Simulation summary

We ran DFT (r2SCAN) on an O atom (bonded to 2 In and 1 Zn; 2.70 Å from the defect) at an O vacancy holding one H (charge +1; as H on metal; the missing O was bonded to 1 In, 1 Ga and 2 Zn; nearest metals Zn at 1.8 Å, In at 2.2 Å, Zn at 2.3 Å, Zn at 3.0 Å and Ga at 3.1 Å) in melt-quenched amorphous InGaZnO4 (quench rate 3 K/ps) (remark: not checked against measurements; a learned potential made the glass; without the cell's charged background, about 0.2 eV higher per unit of positive charge; with the core hole its sign may differ) and found that its initial-state O 1s core-level binding energy shift relative to the O average in the defect-free film is -0.21 eV and its initial-state O 1s core-level shift (CLS) from the same atom's binding energy in the pristine structure is 0.26 eV. When the aqueous conversion of [Hg(C2H5NO2)(OH)(H2O)]⁺ (seesaw, singlet, ligand bound by 1 amine N and 1 carboxyl O, protonated at carboxyl O) to [Hg(C2H5NO2)(OH)]⁺ (linear, singlet, ligand bound by 1 carboxyl O, protonated at amine N) (balanced by liquid water; ligand, in any protonation state: glycinate) is calculated with ωB97M-V/SMD//B3LYP-D4 with 12 explicit outer waters and a learned potential's vibrations (remark: not checked against measurements; unsure by about 10 kJ/mol), the standard Gibbs free energy change at 25 °C is 21.0 kJ mol⁻¹.